First-principles data

When wurtzite GaN with Zn on 16.7% of the cation sites and Hf on 16.7% of the cation sites (stress-free, one quasi-random Ga32Zn8Hf8N48 cell, uniform polarization reversal through the layered hexagonal structure) is calculated with HSE06 on r2SCAN+rVV10 geometries, the theoretical energy band gap (at the transition state) is 2.2 eV.
We ran DFT (PBEsol) on the Ni vacancy on Si-terminated fluorite NiSi2(311) (ideal cut, lowest-energy termination) (remark: not checked against measurements; its lowest form is Si vacancy plus Si on Ni's site; which defect holds an off-stoichiometry is unsure; a lower form of the defect may exist; may depend on the cell's size; this ideal face wouldn't be stable in equilibrium) and found that its effective energy of formation at 300 °C with respect to the bulk stoichiometric crystal is -0.08 eV.
We ran rev-vdW-DF2 on the CN adlayer on the Si-terminated NbSi₂(101̄2) surface (1.53 nm² cell) (remark: lies above a mixture of thinner and denser layers in rev-vdW-DF2) and found that its work function for an areal density of 7.8 adsorbates per nm² is 6.07 eV and its average Bader charge per adsorbate at a coverage of 7.8 nm⁻² is -1.48 e.
We ran DFT (r2SCAN) on Ga2O3 in C2/m (β-gallia-type structure, axes b < c < a, β = 104°, in biaxial tension in (100), equal strains in the plane, free along its normal) (remark: past the first instability in r2SCAN) and found that its effective elastic constant of the slowest sound wave at a biaxial strain of 8% is -51.8 GPa.
We ran PBEsol + dilute-defect thermodynamics on cubic Al₂La in Fd3̄m (0.2 at.% excess La) (remark: the same calculation in r2SCAN missed its lab check on diffusion in compounds) and found that its effective activation energy for Al vacancy-mediated diffusion at 300 °C (formation + migration) is 1.69 eV, its effective activation energy for La vacancy-mediated diffusion at 300 °C (formation + migration) is 3.48 eV, its effective activation energy for diffusion via the Al antisite-vacancy pair at 300 °C (formation + migration) is 7.50 eV, its effective activation energy for diffusion via the La antisite-vacancy pair at 300 °C (formation + migration) is 1.68 eV, its effective activation energy for divacancy-mediated diffusion at 300 °C (formation + migration) is 4.23 eV and its apparent activation energy for interstitial-mediated diffusion at 300 °C, Al interstitial, formation plus migration is 4.07 eV.
When the aqueous cleavage of the In-O bond of In(OH)2(H2O)-OZn(OH)(H2O)2 (a cluster model of an oxide of In, Ga, Zn or Sn, such as IGZO or ITO) by water (3 further explicit waters, in pure water, hydrolysis) is calculated with ωB97M-V/C-PCM//B3LYP-D4 (remark: this method missed its lab check; the metal has fewer neighbors than in many solids, so may react far more easily than its film; the metal may hold too few waters; ωB97M-V's barriers on metals are below measured ones; forms with a further bridge, which can be much lower, were left out), the Gibbs free energy barrier at 25 °C (largest rise from the reactants or any preceding minimum) is 47.7 kJ/mol and the log10 k (Eyring, per bond, k in s⁻¹, 25 °C, pure water) is 4.4.
When an O atom (bonded to 2 In and 1 Ga; 2.83 Å from the defect) at an O vacancy holding two H (charge +2; as one H on metal and a hydroxyl; the missing O was bonded to 1 In and 2 Ga; nearest metals In at 1.8 Å, Ga at 1.8 Å, Ga at 2.7 Å, Ga at 2.9 Å and Ga at 3.5 Å) in indium gallium oxide (amorphous, 3 In per 1 Ga) is calculated with DFT (r2SCAN) (remark: not checked against measurements; a learned potential made the glass; without the cell's charged background, about 0.2 eV higher per unit of positive charge; with the core hole its sign may differ), the O 1s XPS binding energy shift (initial-state approximation) referenced to the mean of all O sites in the defect-free film is -0.46 eV and the initial-state contribution to the O 1s binding energy shift, referenced to the same atom with no defect present is 0.14 eV.
When a selenium divacancy in 2H-Se₂W (2H polytype, at the measured lattice, charge 0, atom: Se with 3 W at 2.51 to 2.56 Å, 3.2 Å from the defect) is calculated with r2SCAN ΔSCF (remark: such values missed their lab check, which had only other elements), the ΔEB(Se 3d) relative to the perfect crystal is 0.08 eV, the Se 3d initial-state CLS vs. defect-free bulk is 0.11 eV and the screening contribution to the Se 3d binding-energy shift with respect to the pristine crystal is -0.03 eV.
We ran hybrid DFT (HSE06) on W_In + H near the interface of amorphous HfO₂ on amorphous In₃GaZn₂O₈ (1.3 Å into the amorphous In3GaZn2O8 from interface 1) (remark: one site in one model; includes a wider rearrangement of the stack; its depth differs with its charge; not checked against measurements) and found that its binding energy of H relative to interstitial H at 6.3 Å into the amorphous In₃GaZn₂O₈, positive for bound, EF at the a-In₃GaZn₂O₈ VBM is -0.07 eV, its energy to release H to an interstitial site 6.3 Å into amorphous In₃GaZn₂O₈, Fermi level at mid-gap of amorphous In₃GaZn₂O₈ is -0.07 eV and its hydrogen binding energy with respect to interstitial H 6.3 Å into amorphous In₃GaZn₂O₈ (positive = bound), Fermi level at the conduction-band minimum of amorphous In₃GaZn₂O₈ is -0.07 eV.
We ran ωB97M-V/C-PCM//B3LYP-D4 on the aqueous cleavage of the Si-N bond of Si(NH2)2-NH in the ring Si(NH2)2NH(SiH2NH) (a cluster model of silicon nitride) by water (3 further explicit waters, in pure water, a second alternative to the lowest path found, associative path) (remark: this method missed its lab check; ωB97M-V's Si-N barriers are far below those from measured etch rates) and found that its Gibbs free energy barrier at 25 °C (largest rise from the reactants or any preceding minimum) is 81.7 kJ/mol.
We ran ωB97X-D3(BJ) on gaseous Zr(iPr)(OMe)3⁻ (doublet, anion of: isopropyltrimethoxozirconium) (remark: the ion is at best metastable) and found that its Hirshfeld partial charge on zirconium is 0.46 e, its isopropyl Hirshfeld charge is -0.39 e, its lowest charge on any coordinated methoxy group from Hirshfeld population analysis is -0.36 e, its max. Hirshfeld charge per OMe ligand is -0.35 e, its integrated spin density on the Zr atom (Hirshfeld partitioning) is 0.82 and its Hirshfeld spin population on the isopropyl ligand is 0.05.
We ran r2SCAN+rVV10 on a free-standing Hf₀.₅Zr₀.₅O₂ slab (parent phase: non-polar orthorhombic Pbcn, orientation: (101), cation layers: 12) (indexed on a 4.9 × 5.7 × 5.2 Å cell, Hf and Zr in alternate planes, bare) (remark: not checked against measurements; the k-mesh can miss a band edge) and found that its electron affinity from the bulk band edge for the surface with the higher vacuum level is 2.20 eV and its electron affinity (EA) based on the bulk conduction band edge, on the side where the vacuum level is lower is 2.13 eV.
When Cr at the Ti position in anatase (O₂Ti) is calculated with G0W0 from r2SCAN + r2SCAN relaxation energies (remark: less sure for a partly filled d or f shell; the host's gap is unsure; not converged with the cell's size; not checked against measurements), the double donor level (2+/+) above Ev is 0.97 eV.
We ran RPBE//rev-vdW-DF2 on MoOCl₄(a) + AlH₂(a) → MoOCl₃(a) + AlH₂Cl(a) on a Mo(110) surface (remark: this method puts whole depositions too far uphill) and found that its ΔE of reaction with adsorbates at infinite separation is -0.97 eV.
We ran r2SCAN-D4/SMD//B3LYP-D4 with 12 explicit outer waters on the ligand substitution reaction [Ru(H₂O)₆]³⁺ + N₂H₄ → [Ru(N₂H₄)(H₂O)₅]³⁺ + H₂O in water (ligand, in any protonation state: hydrazine) (remark: the same calculation in ωB97M-V/SMD missed its lab check; the method's mean absolute error on like measurements is 1.9 log units) and found that its lg K for complex formation at 25 °C is 8.1.
When an In atom (bonded to 5 O; 3.31 Å from the defect) at an O vacancy holding one H (charge +1; as H on metal; the missing O was bonded to 2 Ga and 1 Zn; nearest metals Ga at 1.9 Å, Zn at 2.7 Å, Ga at 3.1 Å, Zn at 3.2 Å and Ga at 3.3 Å) in amorphous InGaZnO4 of low density (5.24 g/cm³) is calculated with DFT (r2SCAN) (remark: not checked against measurements; a learned potential made the glass; without the cell's charged background, about 0.2 eV higher per unit of positive charge; with the core hole its sign may differ), the In 1s XPS binding energy shift (initial-state approximation) referenced to the mean of all In sites in the defect-free film is 0.73 eV and the initial-state contribution to the In 1s binding energy shift, referenced to the same atom with no defect present is 0.06 eV.
We ran PBE0-D3(BJ)//ωB97X-D3(BJ) on the gas-phase dissociative electron attachment e⁻ + tBuNHNH2 → CH3C(CH2)(CH3)NHNH2⁻ + H (parent molecule: tert-butylhydrazine) (remark: not checked against measurements) and found that its thermochemical threshold Eth(0 K) is 3.67 eV.
When Cl at the O position in ferroelectric LiNbO₃ is calculated with DD-RSH-CAM (remark: a further charge may be stable; this method missed its lab check), the highest stable charge q is 1 e and the lowest thermodynamically stable charge state is 0.00 e.
We ran DFT (LDA) on ZrO₂ + 6.25 at.% Si (cation basis), orthorhombic Pbca, antipolar (clamped to the polar phase's (111) plane at 0% biaxial strain, in its own lowest orientation, one quasi-random Zr30Si2O64 cell) (remark: not checked against measurements) and found that its ΔE vs. polar Pca21 film is 17.3 meV per formula unit.
We ran RPBE ΔSCF on r2SCAN+rVV10 geometries on an N atom (bonded to 2 C and In; one of 3 alike) of gaseous tris(dimethylamido)indium (In(NMe2)3) (isolated molecule) (remark: its lab check passed, but lacked some of these elements) and found that its N 1s photoelectron peak position on a vacuum-referenced binding-energy scale calibrated with one experimental line is 403.16 eV and its N 1s BE shift from N with 3 bonded H neighbors in NH₃ vapor is -2.36 eV.
We ran LC-ωPBE on a Si dangling bond (backed by two Ge and one Si) near the interface of HfO2/SiO2 on Si0.75Ge0.25(001) strained to Si (0.6 Å into the Si0.75Ge0.25 from interface 4, the lower (001) face of Si0.75Ge0.25 against SiO2, total charge 0, reaction: Si• + HCl → Si-Cl + H) (remark: one path at one site in one model; the released atom ends up bonded, not free; not checked against measurements) and found that its reaction energy, ΔE is -0.24 eV.
When 2H-MoSe₂ (P63/mmc) substitutionally doped with nitrogen to 5.0×10²⁰ cm⁻³ (1.56% of the selenium sites) (bulk layered crystal, periodic array of neutral dopants, at the undoped r2SCAN+rVV10 lattice, no spin-orbit coupling) is calculated with LAK on r2SCAN+rVV10 geometries (remark: not checked against measurements; its carriers are neither clearly free nor bound; the valence band edge is ill-defined), the ΔE_VBM (doped − undoped, lowest sublevel, minority spin) is -0.355 eV, the spectral weight of the lowest-lying minority-spin level derived from the valence-band edge is 32 %, the change in energy with doping of the next-to-lowest level split from the top of the valence band, for minority spin is 0.257 eV and the minority-spin spectral weight of the second-lowest VBM sublevel is 65 %.
We ran optB86b-vdW on r2SCAN geometries on Cu solute in hexagonal B₂Zr in P6/mmm (rich limits set by the pure elements or spontaneous vacancies, ignoring other compounds) (remark: the same calculation in r2SCAN missed its lab check; may not be converged with the cell's size; this route is in doubt) and found that its Q (V_Zr mechanism, equilibrium, Zr-rich, from the most stable site) is 13.63 eV and its equilibrium activation energy Q for diffusion via Zr vacancies in the B-rich limit, measured from its lowest-energy site is 6.46 eV.
We ran DFT (PBEsol) on a 6-atom Sn cluster on bare Si(100), with buckled dimers (p(2×2)) (lowest form found, unreacted with the surface) (remark: the same calculation in r2SCAN+rVV10 missed its lab check; a larger cell may hold a lower, longer shape; the flat form isn't level) and found that its energy to split into supported clusters of 4 and 2 atoms is 0.42 eV and its energy to split into supported clusters of 3 and 3 atoms is -0.01 eV.
When the reaction GaHF₂(g) + e⁻ → GaHF⁺(g) + F(g) + 2e⁻ is calculated with CCSD(T)//ωB97X-D3(BJ) (remark: not checked against measurements), the thermochemical threshold Eth(0 K) is 13.47 eV.
We ran r2SCAN+rVV10 on free-standing HfO₂(111) (rhombohedral R3 parent phase, thickness of 5 cation layers) (indexed on a 5.1 × 5.1 × 5.1 Å cell, with 4 H2O taken up on each face per 44 Å² cell, faces named by its polarization as cut) (remark: not checked against measurements; the film left that phase as it relaxed, and what it became depends on the search) and found that its ⟨d(M–OH)⟩ for OH bound to 1 cation on the P− face is 2.09 Å, its mean net charge from Bader analysis of OH with 1 cation neighbour on the polarisation's negative face is -0.68 e, its average bond length of OH coordinated to 2 cations on the negatively polarized surface is 2.21 Å, its average Bader charge of OH coordinated to 2 cations on the negatively polarized surface is -0.70 e, its mean Bader charge of H2O bound to no cations (at the polarization's negative face) is -0.01 e and its ⟨d(M–H₂O)⟩ for H₂O bound to 1 cation on the P− face is 2.31 Å.
When the third transition state in the aqueous cleavage of the Si-Si bond of Si(OSiH3)3-SiH3 (a cluster model of silicon under its native oxide) by water (3 further explicit waters, in pure water, associative path; at this point: Si-Si breaks and H transfer) is calculated with ωB97M-V/SMD//B3LYP-D4, the Si–Si(leaving group) Wiberg bond index is 0.20, the IAO charge on the central Si atom is 1.88 e and the charge of the departing Si atom in the intrinsic atomic orbital basis is -0.23 e.
We ran ωB97X-D3(BJ) on the transition state of the gas-phase ligand exchange Cu(iPr-amd) + SiH2Cl2 → CuCl + SiH2ClN(C(CH3)(NCH(CH3)2))(CH(CH3)2) (singlet path; iPr-amd: N,N'-diisopropylacetamidinate) and found that its length of the forming Si–N bond is 2.60 Å and its Mayer's bond order for the nascent silicon-nitrogen bond is 0.22.
We ran r2SCAN+rVV10 on anatase TiO2 with 2 In for Ti and 1 O vacancy in 16 formula units (lowest arrangement found, stress-free, space group Pm) (remark: not checked against measurements) and found that its average length of the bonds to titanium is 1.939 Å, its d_min of Ti bonds is 1.755 Å, its effective coordination number (ECN) of titanium is 5.8, its maximum displacement of titanium atoms from their ideal sites is 0.28 Å, its average length of the bonds to indium is 2.092 Å and its d_min of In bonds is 2.036 Å.
We ran DFT (r2SCAN) on Pca2₁ HfO₂ with 37.5% Ce on the cation sites (stress-free, one quasi-random Hf20Ce12O64 cell, lowest unconstrained path found for polarization reversal in 32 formula units) (remark: not checked against measurements; the polar phase is strongly distorted) and found that its polarization reversal barrier is 1.4 meV per formula unit.
We ran transition-state theory on optB88-vdW//r2SCAN+rVV10 on the reaction Ru(tmm)(CO)3 → Ru(tmm)(CO)2* + CO (Ru(tmm)(CO)3 = tricarbonyl(trimethylenemethane)ruthenium) at a full inhibitor layer of bis(dimethylamino)dimethylsilane (bound by SiMe2(NMe2)2 + H* → SiC4H12N* + C2H7N; 2.3 per nm²) on m-ZrO₂(1̄11) hydroxylated with 4.5 bridging OH nm⁻² (1.33 nm² cell, gas at 10 Pa) (remark: not checked against measurements; from a constrained structure, not a true saddle; the reference layer relaxed to a lower form; with estimated vibrations) and found that its lg(k/s⁻¹) for the reaction starting from the adsorbed state, 250 °C is -43.3.
We ran LAK on r2SCAN geometries on an In atom (bonded to 5 O at 2.02 to 2.25 Å) in amorphous In-Ga-Zn oxide (In:Ga:Zn = 5:1:3) (defect-free, quenched sample 2) (remark: such values missed their lab check, which had only other elements; a learned potential made the glass; the sign means little, as η is near 1) and found that its ¹¹⁵In quadrupolar coupling constant C_Q is 192 MHz.